| Crystal | System | Method | Remark | Result |
|---|---|---|---|---|
| gas-phase protolysis RhCp(CO)2 + CH3OH → Rh(CH3O)(CO)2 + CpH | - | transition-state theory with Eckart tunneling on ωB97M-V//ωB97X-D3(BJ) | this method missed its lab check on rates | log₁₀ of the second-order rate constant (cm³ molecule⁻¹ s⁻¹) in the infinite-pressure limit at 100 °C -33.3; log₁₀ of the second-order rate constant (cm³ molecule⁻¹ s⁻¹) in the infinite-pressure limit at 200 °C -28.0; log₁₀ of the second-order rate constant (cm³ molecule⁻¹ s⁻¹) in the infinite-pressure limit at 300 °C -24.9; log₁₀ of the second-order rate constant (cm³ molecule⁻¹ s⁻¹) in the infinite-pressure limit at 400 °C -23.1 |
| MoOCl4 + N2H4 → Mo(NH2NH)(OH)Cl4 (addition, gas phase) | - | transition-state theory with Eckart tunneling on PW6B95-D3(BJ)//ωB97X-D3(BJ) | not checked against measurements; may be far slower at low pressure | log₁₀ of the second-order rate constant (cm³ molecule⁻¹ s⁻¹) in the infinite-pressure limit at 100 °C -20.5; log₁₀ of the second-order rate constant (cm³ molecule⁻¹ s⁻¹) in the infinite-pressure limit at 200 °C -19.5; log₁₀ of the second-order rate constant (cm³ molecule⁻¹ s⁻¹) in the infinite-pressure limit at 300 °C -18.8; log₁₀ of the second-order rate constant (cm³ molecule⁻¹ s⁻¹) in the infinite-pressure limit at 400 °C -18.2 |
| bimolecular gas-phase exchange MoF6 + TiCl4 → MoClF5 + TiCl3F | - | transition-state theory with Eckart tunneling on PBE0-D3(BJ)//ωB97X-D3(BJ) (ωB97X-V for some structures) | not checked against measurements | log₁₀ of the second-order rate constant (cm³ molecule⁻¹ s⁻¹) in the infinite-pressure limit at 100 °C -21.9; log₁₀ of the second-order rate constant (cm³ molecule⁻¹ s⁻¹) in the infinite-pressure limit at 200 °C -20.4; log₁₀ of the second-order rate constant (cm³ molecule⁻¹ s⁻¹) in the infinite-pressure limit at 300 °C -19.4; log₁₀ of the second-order rate constant (cm³ molecule⁻¹ s⁻¹) in the infinite-pressure limit at 400 °C -18.6 |
| gas-phase abstraction Ru(cymene)(chd) + H → Ru(cyclo[C(C(CH3)2)CHCHC(CH3)CHCH])(chd) + H2 | chd: 1,3-cyclohexadiene, cymene: p-cymene | transition-state theory with Eckart tunneling on ωB97M-V//ωB97X-D3(BJ) | not checked against measurements | log₁₀ of the second-order rate constant (cm³ molecule⁻¹ s⁻¹) in the infinite-pressure limit at 100 °C -13.4; log₁₀ of the second-order rate constant (cm³ molecule⁻¹ s⁻¹) in the infinite-pressure limit at 200 °C -12.8; log₁₀ of the second-order rate constant (cm³ molecule⁻¹ s⁻¹) in the infinite-pressure limit at 300 °C -12.4; log₁₀ of the second-order rate constant (cm³ molecule⁻¹ s⁻¹) in the infinite-pressure limit at 400 °C -12.1 |
| protolytic elimination of HI from MoO2I2 + N2H4 to form MoO2(NH2NH)I in the gas phase | - | transition-state theory with Eckart tunneling on r²SCAN-D4//ωB97X-D3(BJ) | the same calculation in ωB97M-V missed its lab check on rates | log₁₀ of the second-order rate constant (cm³ molecule⁻¹ s⁻¹) in the infinite-pressure limit at 100 °C -14.3; log₁₀ of the second-order rate constant (cm³ molecule⁻¹ s⁻¹) in the infinite-pressure limit at 200 °C -14.5; log₁₀ of the second-order rate constant (cm³ molecule⁻¹ s⁻¹) in the infinite-pressure limit at 300 °C -14.6; log₁₀ of the second-order rate constant (cm³ molecule⁻¹ s⁻¹) in the infinite-pressure limit at 400 °C -14.7 |
| vapor-phase conversion of WOF4 and CO to WF4 and CO2 via oxygen transfer | - | transition-state theory with Eckart tunneling on CCSD(T)//ωB97X-D3(BJ) | the same calculation in ωB97M-V missed its lab check on rates; part of the path wasn't followed, so the barrier may be higher; a far lower saddle may exist; its basis overbinds saddles with such heavy atoms, so the barrier is probably too low | log₁₀ of the second-order rate constant (cm³ molecule⁻¹ s⁻¹) in the infinite-pressure limit at 100 °C -39.9; log₁₀ of the second-order rate constant (cm³ molecule⁻¹ s⁻¹) in the infinite-pressure limit at 200 °C -34.4; log₁₀ of the second-order rate constant (cm³ molecule⁻¹ s⁻¹) in the infinite-pressure limit at 300 °C -30.7; log₁₀ of the second-order rate constant (cm³ molecule⁻¹ s⁻¹) in the infinite-pressure limit at 400 °C -28.1 |
| bimolecular gas-phase exchange WO2Cl2 + Si2H6 → WH(O)2Cl + SiH3SiH2Cl | - | transition-state theory with Eckart tunneling on PW6B95-D3(BJ)//ωB97X-D3(BJ) | not checked against measurements | log₁₀ of the second-order rate constant (cm³ molecule⁻¹ s⁻¹) in the infinite-pressure limit at 100 °C -28.0; log₁₀ of the second-order rate constant (cm³ molecule⁻¹ s⁻¹) in the infinite-pressure limit at 200 °C -25.2; log₁₀ of the second-order rate constant (cm³ molecule⁻¹ s⁻¹) in the infinite-pressure limit at 300 °C -23.3; log₁₀ of the second-order rate constant (cm³ molecule⁻¹ s⁻¹) in the infinite-pressure limit at 400 °C -22.0 |
| reaction TaBr5(g) + SiH4(g) → Ta(SiH3)Br4(g) + HBr(g) | - | transition-state theory with Eckart tunneling on PW6B95-D3(BJ)//ωB97X-D3(BJ) | not checked against measurements | log₁₀ of the second-order rate constant (cm³ molecule⁻¹ s⁻¹) in the infinite-pressure limit at 100 °C -30.4; log₁₀ of the second-order rate constant (cm³ molecule⁻¹ s⁻¹) in the infinite-pressure limit at 200 °C -26.6; log₁₀ of the second-order rate constant (cm³ molecule⁻¹ s⁻¹) in the infinite-pressure limit at 300 °C -24.1; log₁₀ of the second-order rate constant (cm³ molecule⁻¹ s⁻¹) in the infinite-pressure limit at 400 °C -22.3 |
| the gas-phase reaction Hf(CH3O)3Cp + HOSiH2OSiH2OH → Hf(OSiH2OSiH2OH)(CH3O)3 + CpH | path: direct proton transfer from the second OH; second reactant: a molecular model of a pair of neighbouring silanols; surface modeled: silica | transition-state theory with Eckart tunneling on PBE0-D3(BJ)//ωB97X-D3(BJ) | not checked against measurements | log₁₀ of the second-order rate constant (cm³ molecule⁻¹ s⁻¹) in the infinite-pressure limit at 100 °C -17.4; log₁₀ of the second-order rate constant (cm³ molecule⁻¹ s⁻¹) in the infinite-pressure limit at 200 °C -17.5; log₁₀ of the second-order rate constant (cm³ molecule⁻¹ s⁻¹) in the infinite-pressure limit at 300 °C -17.5; log₁₀ of the second-order rate constant (cm³ molecule⁻¹ s⁻¹) in the infinite-pressure limit at 400 °C -17.5 |
| gas-phase abstraction Ru(cymene)(chd) + OH → Ru(cyclo[C(CH(CH3)2)CHCHC(CH2)CHCH])(chd) + H2O | chd: 1,3-cyclohexadiene, cymene: p-cymene | transition-state theory with Eckart tunneling on ωB97M-V//ωB97X-D3(BJ) | not checked against measurements; overstated, as the saddle lies below the reactants | log₁₀ of the second-order rate constant (cm³ molecule⁻¹ s⁻¹) in the infinite-pressure limit at 100 °C -9.3; log₁₀ of the second-order rate constant (cm³ molecule⁻¹ s⁻¹) in the infinite-pressure limit at 200 °C -9.3; log₁₀ of the second-order rate constant (cm³ molecule⁻¹ s⁻¹) in the infinite-pressure limit at 300 °C -9.6; log₁₀ of the second-order rate constant (cm³ molecule⁻¹ s⁻¹) in the infinite-pressure limit at 400 °C -10.0 |
| oxidative addition RhCl(CO)2(g) + H2(g) → RhH2Cl(CO)2(g) | - | transition-state theory with Eckart tunneling on PW6B95-D3(BJ)//ωB97X-D3(BJ) | the same calculation in ωB97M-V missed its lab check on rates; overstated, as the saddle lies below the reactants; may be far slower at low pressure | log₁₀ of the second-order rate constant (cm³ molecule⁻¹ s⁻¹) in the infinite-pressure limit at 100 °C -10.2; log₁₀ of the second-order rate constant (cm³ molecule⁻¹ s⁻¹) in the infinite-pressure limit at 200 °C -10.6; log₁₀ of the second-order rate constant (cm³ molecule⁻¹ s⁻¹) in the infinite-pressure limit at 300 °C -10.9; log₁₀ of the second-order rate constant (cm³ molecule⁻¹ s⁻¹) in the infinite-pressure limit at 400 °C -11.1 |
| gas-phase reaction MoO2Br2 + cyclo[OSiH2OSiH2] → MoO2(OSiH2OSiH2Br)Br | second reactant: a molecular model of a siloxane ring of two Si; surface modeled: silica | transition-state theory with Eckart tunneling on r²SCAN-D4//ωB97X-D3(BJ) | not checked against measurements; overstated, as the saddle lies below the reactants | log₁₀ of the second-order rate constant (cm³ molecule⁻¹ s⁻¹) in the infinite-pressure limit at 100 °C -15.4; log₁₀ of the second-order rate constant (cm³ molecule⁻¹ s⁻¹) in the infinite-pressure limit at 200 °C -15.3; log₁₀ of the second-order rate constant (cm³ molecule⁻¹ s⁻¹) in the infinite-pressure limit at 300 °C -15.2; log₁₀ of the second-order rate constant (cm³ molecule⁻¹ s⁻¹) in the infinite-pressure limit at 400 °C -15.1 |
| gas-phase silylation MoCp(CO)2(NO) + SiH4 → Mo(SiH3)(CO)2(NO) + CpH | - | transition-state theory with Eckart tunneling on PBE0-D3(BJ)//ωB97X-D3(BJ) | not checked against measurements | log₁₀ of the second-order rate constant (cm³ molecule⁻¹ s⁻¹) in the infinite-pressure limit at 100 °C -45.0; log₁₀ of the second-order rate constant (cm³ molecule⁻¹ s⁻¹) in the infinite-pressure limit at 200 °C -38.3; log₁₀ of the second-order rate constant (cm³ molecule⁻¹ s⁻¹) in the infinite-pressure limit at 300 °C -33.9; log₁₀ of the second-order rate constant (cm³ molecule⁻¹ s⁻¹) in the infinite-pressure limit at 400 °C -30.8 |
| bimolecular gas-phase exchange Ir(CH2CHCH2)(CO)3 + AlH3 → IrH(CO)3 + AlH2(CH2CHCH2) | - | transition-state theory with Eckart tunneling on r²SCAN-D4//ωB97X-D3(BJ) | not checked against measurements | log₁₀ of the second-order rate constant (cm³ molecule⁻¹ s⁻¹) in the infinite-pressure limit at 100 °C -13.4; log₁₀ of the second-order rate constant (cm³ molecule⁻¹ s⁻¹) in the infinite-pressure limit at 200 °C -13.3; log₁₀ of the second-order rate constant (cm³ molecule⁻¹ s⁻¹) in the infinite-pressure limit at 300 °C -13.2; log₁₀ of the second-order rate constant (cm³ molecule⁻¹ s⁻¹) in the infinite-pressure limit at 400 °C -13.2 |
| the gas-phase ligand exchange Ru(MeCp)2 + AlH3 → RuH(MeCp) + AlH2(MeCp) | - | transition-state theory with Eckart tunneling on PBE0-D3(BJ)//ωB97X-D3(BJ) | not checked against measurements; in ωB97M-V at 300 °C it's limited by the products' separation, so only an upper bound | log₁₀ of the second-order rate constant (cm³ molecule⁻¹ s⁻¹) in the infinite-pressure limit at 100 °C -43.2; log₁₀ of the second-order rate constant (cm³ molecule⁻¹ s⁻¹) in the infinite-pressure limit at 200 °C -35.1; log₁₀ of the second-order rate constant (cm³ molecule⁻¹ s⁻¹) in the infinite-pressure limit at 300 °C -29.9; log₁₀ of the second-order rate constant (cm³ molecule⁻¹ s⁻¹) in the infinite-pressure limit at 400 °C -26.2 |
| the gas-phase oxidative addition Mo(CO)5 + Si2H6 → Mo(SiH3)2(CO)5 | - | transition-state theory with Eckart tunneling on ωB97M-V//ωB97X-D3(BJ) (ωB97X-V for some structures) | this method missed its lab check on rates; overstated, as the saddle lies below the reactants; may be far slower at low pressure | log₁₀ of the second-order rate constant (cm³ molecule⁻¹ s⁻¹) in the infinite-pressure limit at 100 °C -12.4; log₁₀ of the second-order rate constant (cm³ molecule⁻¹ s⁻¹) in the infinite-pressure limit at 200 °C -12.8; log₁₀ of the second-order rate constant (cm³ molecule⁻¹ s⁻¹) in the infinite-pressure limit at 300 °C -13.0; log₁₀ of the second-order rate constant (cm³ molecule⁻¹ s⁻¹) in the infinite-pressure limit at 400 °C -13.1 |
| gas-phase abstraction from SiH(CH3)3 by atomic oxygen to form SiH(CH2)(CH3)2 and OH | - | transition-state theory with Eckart tunneling on ωB97M-V//ωB97X-D3(BJ) | - | log₁₀ of the second-order rate constant (cm³ molecule⁻¹ s⁻¹) in the infinite-pressure limit at 100 °C -13.9; log₁₀ of the second-order rate constant (cm³ molecule⁻¹ s⁻¹) in the infinite-pressure limit at 200 °C -13.5; log₁₀ of the second-order rate constant (cm³ molecule⁻¹ s⁻¹) in the infinite-pressure limit at 300 °C -13.2; log₁₀ of the second-order rate constant (cm³ molecule⁻¹ s⁻¹) in the infinite-pressure limit at 400 °C -12.9 |
| gas-phase reaction MoOF4 + SiH(NH2)3 → MoH(OSi(NH2)3)F4 | second reactant: a molecular model of a hydride on nitride; surface modeled: silicon nitride | transition-state theory with Eckart tunneling on PW6B95-D3(BJ)//ωB97X-D3(BJ) | not checked against measurements; another of the model's groups binds in the highest saddle, which may lie too low | log₁₀ of the second-order rate constant (cm³ molecule⁻¹ s⁻¹) in the infinite-pressure limit at 100 °C -23.2; log₁₀ of the second-order rate constant (cm³ molecule⁻¹ s⁻¹) in the infinite-pressure limit at 200 °C -21.7; log₁₀ of the second-order rate constant (cm³ molecule⁻¹ s⁻¹) in the infinite-pressure limit at 300 °C -20.7; log₁₀ of the second-order rate constant (cm³ molecule⁻¹ s⁻¹) in the infinite-pressure limit at 400 °C -20.0 |
| bimolecular gas-phase exchange SiH(CH3)3 + AlH3 → SiH2(CH3)2 + AlH2(CH3) | - | transition-state theory with Eckart tunneling on r²SCAN-D4//ωB97X-D3(BJ) | not checked against measurements | log₁₀ of the second-order rate constant (cm³ molecule⁻¹ s⁻¹) in the infinite-pressure limit at 100 °C -22.8; log₁₀ of the second-order rate constant (cm³ molecule⁻¹ s⁻¹) in the infinite-pressure limit at 200 °C -20.9; log₁₀ of the second-order rate constant (cm³ molecule⁻¹ s⁻¹) in the infinite-pressure limit at 300 °C -19.6; log₁₀ of the second-order rate constant (cm³ molecule⁻¹ s⁻¹) in the infinite-pressure limit at 400 °C -18.7 |
| the gas-phase silylation Rh(EtCp)(CO)2 + SiH4 → Rh(SiH3)(CO)2 + EtCpH | EtCpH: 1-ethylcyclopentadiene | transition-state theory with Eckart tunneling on ωB97M-V//ωB97X-D3(BJ) | not checked against measurements; part of the path wasn't followed, so the barrier may be higher | log₁₀ of the second-order rate constant (cm³ molecule⁻¹ s⁻¹) in the infinite-pressure limit at 100 °C -33.1; log₁₀ of the second-order rate constant (cm³ molecule⁻¹ s⁻¹) in the infinite-pressure limit at 200 °C -28.9; log₁₀ of the second-order rate constant (cm³ molecule⁻¹ s⁻¹) in the infinite-pressure limit at 300 °C -26.1; log₁₀ of the second-order rate constant (cm³ molecule⁻¹ s⁻¹) in the infinite-pressure limit at 400 °C -24.1 |
| gas-phase oxidative addition Ru(dmbd)(CO)2 + CH3OH → RuH(CH3O)(dmbd)(CO)2 | dmbd: 2,3-dimethylbutadiene | transition-state theory with Eckart tunneling on PBE0-D3(BJ)//ωB97X-D3(BJ) | the same calculation in ωB97M-V missed its lab check on rates; part of the path wasn't followed, so the barrier may be higher; may be far slower at low pressure | log₁₀ of the second-order rate constant (cm³ molecule⁻¹ s⁻¹) in the infinite-pressure limit at 100 °C -27.2; log₁₀ of the second-order rate constant (cm³ molecule⁻¹ s⁻¹) in the infinite-pressure limit at 200 °C -24.7; log₁₀ of the second-order rate constant (cm³ molecule⁻¹ s⁻¹) in the infinite-pressure limit at 300 °C -23.0; log₁₀ of the second-order rate constant (cm³ molecule⁻¹ s⁻¹) in the infinite-pressure limit at 400 °C -21.7 |
| gas-phase protolysis Ni(CH2CHCH2)Cp + HCOOH → Ni(HCOO)Cp + CH3CHCH2 | - | transition-state theory with Eckart tunneling on PBE0-D3(BJ)//ωB97X-D3(BJ) | the same calculation in ωB97M-V missed its lab check on rates; needs a change of spin, so may be far slower | base-10 logarithm of the bimolecular rate constant in cm³ molecule⁻¹ s⁻¹ for the triplet path at 100 °C in the high-pressure limit -17.2; base-10 logarithm of the bimolecular rate constant in cm³ molecule⁻¹ s⁻¹ for the triplet path at 200 °C in the high-pressure limit -16.5; base-10 logarithm of the bimolecular rate constant in cm³ molecule⁻¹ s⁻¹ for the triplet path at 300 °C in the high-pressure limit -16.0; base-10 logarithm of the bimolecular rate constant in cm³ molecule⁻¹ s⁻¹ for the triplet path at 400 °C in the high-pressure limit -15.6 |
| bimolecular gas-phase exchange SiH(CH3)3 + SiH2Cl2 → SiCl(CH3)3 + SiH3Cl | - | transition-state theory with Eckart tunneling on PBE0-D3(BJ)//ωB97X-D3(BJ) | not checked against measurements | log₁₀ of the second-order rate constant (cm³ molecule⁻¹ s⁻¹) in the infinite-pressure limit at 100 °C -33.1; log₁₀ of the second-order rate constant (cm³ molecule⁻¹ s⁻¹) in the infinite-pressure limit at 200 °C -29.1; log₁₀ of the second-order rate constant (cm³ molecule⁻¹ s⁻¹) in the infinite-pressure limit at 300 °C -26.5; log₁₀ of the second-order rate constant (cm³ molecule⁻¹ s⁻¹) in the infinite-pressure limit at 400 °C -24.6 |
| gas-phase abstraction from NbF5 by atomic hydrogen to form NbF4 and HF | - | transition-state theory with Eckart tunneling on CCSD(T)//ωB97X-D3(BJ) | not checked against measurements; its basis overbinds saddles with such heavy atoms, so the barrier is probably too low | log₁₀ of the second-order rate constant (cm³ molecule⁻¹ s⁻¹) in the infinite-pressure limit at 100 °C -20.1; log₁₀ of the second-order rate constant (cm³ molecule⁻¹ s⁻¹) in the infinite-pressure limit at 200 °C -18.1; log₁₀ of the second-order rate constant (cm³ molecule⁻¹ s⁻¹) in the infinite-pressure limit at 300 °C -16.7; log₁₀ of the second-order rate constant (cm³ molecule⁻¹ s⁻¹) in the infinite-pressure limit at 400 °C -15.8 |